Simulation summary

According to DFT-PBEsol, the Fe_{Al} defect in AlRu [Pm-3m] (remark: not checked against measurements) has a relative formation energy of Fe (most stable site = 0) under extreme Ru-rich conditions, at which a native defect forms at no energy cost of 0.00 eV, a relative formation energy of Fe (most stable site = 0) under extreme Al-rich conditions, at which a native defect forms at no energy cost of 0.84 eV and a defect formation energy relative to the lowest-energy Fe site, with chemical potentials halfway between their extremes of 0.00 eV.

According to r²SCAN with HSE06 band edges, Ir on Si's site in diamond cubic Si [Fd-3m] has a ZPL (h⁺ capture at q = 0) of 0.63 eV.